Compound  Symmetry  Theory  Remark  Mixing energy relative to SrMg2AsP and CaMg2AsP in the Cmmm structure [meV per atom]
SrCaMg4As2P2  Cmmm  hybrid DFT (HSE06)  doubtful: the cell and its end members may not have kept one structure  1.549